1. a single Bi adatom at a close-packed step of Au(100): RPBE step-foot site energy referenced to the terrace 0.100 eV
2. single Au adatom at a square-microfacet (A-type) step on the Ti(0001) surface: r2SCAN+rVV10 step-foot site energy referenced to the terrace -0.630 eV
3. lone Pd adatom at a step of Ta(110) whose edge runs along a close-packed row: r2SCAN+rVV10 (remark: the program warned about an electronic state; the slab's magnetism may be an artefact) step-foot site energy referenced to the terrace -0.433 eV
4. a single Au adatom at a B step (with a triangular microfacet) of Ag(111): RPBE step-foot site energy referenced to the terrace -0.353 eV